DFT results

Ti2MnZnO6 in R3 | r2SCAN+U | formation energy from the elements -2.72 eV atom⁻¹
Cu5Bi2B4O14 in P-1 | r2SCAN+U | volumetric mass density 5.61 g/cm3 | decomposition energy ΔE_d (compound minus competing phases) 13 meV/atom
BaSe3 (barium triselenide) in P-42_1m | HSE06 with spin-orbit coupling | n-region electron density-of-states mass m_de 0.88 m0 | calculated difference between the lowest direct and fundamental band gaps (E_dir − E_g) 0.08 eV
Sn5Pt3Nd2 in Cmc2_1 | linear response in r2SCAN | λ_e-ph 0.40